formula  space group  system  method  remark  result
fluorite-type CuAl2  -  (110) surface, 12.3 Å thick film  r2SCAN  -  density of states within about 0.2 eV of the Fermi energy 0.385 states/eV per atom
tetragonal Fe2BaPAs  I4mm  (100) surface, 5.7 Å thick film  PBEsol  doubtful  density of states within about 0.2 eV of the Fermi energy 1.252 states/eV per atom
α-Fe  -  (111) surface, 5.6 Å thick film  PBEsol  -  density of states within about 0.2 eV of the Fermi energy 1.557 states/eV per atom; spin polarization P close to the Fermi level -1.45 %; largest atomic spin magnetic moment 2.702 μB
alpha-MoB2  P6/mmm  (11-20) surface, 13.6 Å thick film  r²SCAN+rVV10  -  density of states within about 0.2 eV of the Fermi energy 0.498 states/eV per atom
C54-TiSi2  -  (001) surface, 4.3 Å thick film  PBE  -  density of states within about 0.2 eV of the Fermi energy 0.776 states/eV per atom
monoclinic W2NbSiGe5  Cm  (010) surface, 9.3 Å thick film  LDA  -  density of states within about 0.2 eV of the Fermi energy 0.706 states/eV per atom
Al2NiRu  -  thin film exposing the (110) face, thickness ≈ 10 Å, Si substituted for the outermost Al  r2SCAN  -  density of states within about 0.2 eV of the Fermi energy 0.286 states/eV per atom
hexagonal Al3Ir  P63/mmc  (11-20) surface, 8.6 Å thick film  LDA  -  density of states within about 0.2 eV of the Fermi energy 0.282 states/eV per atom
hexagonal SnTi2  P63/mmc  (11-20) surface, 4.7 Å thick film  PBEsol  -  density of states within about 0.2 eV of the Fermi energy 1.320 states/eV per atom
hcp Li  P63/mmc  (0001) surface, 12.7 Å film  PBE  -  density of states within about 0.2 eV of the Fermi energy 0.520 states/eV per atom
orthorhombic MoWN2  Imm2  (100) surface, 8.6 Å thick film  PBE  -  density of states within about 0.2 eV of the Fermi energy 0.586 states/eV per atom
HfSnSe4  P2/m  sheet, 1 layer  PBE+D3(BJ)  doubtful: the average over energy may be far from the value at the Fermi level itself, and can even change the other way  density of states within about 0.2 eV of the Fermi energy 0.208 states/eV per atom
tetragonal SnCuO2  P4mm  -  LDA  -  density of states within about 0.2 eV of the Fermi energy 0.452 states/eV per atom; mean Fermi speed 3.195 10⁵ m/s
rhombohedral ZrHfC2  R-3m  -  PBEsol  -  density of states within about 0.2 eV of the Fermi energy 0.150 states/eV per atom
orthorhombic Ni3Pd  Pmmm  (110) surface, 8.3 Å thick film  PBEsol  -  density of states within about 0.2 eV of the Fermi energy 1.714 states/eV per atom; spin polarization P close to the Fermi level -81.02 %; largest atomic spin magnetic moment 0.793 μB
W4Mo  R-3m  -  PBEsol  -  density of states within about 0.2 eV of the Fermi energy 0.459 states/eV per atom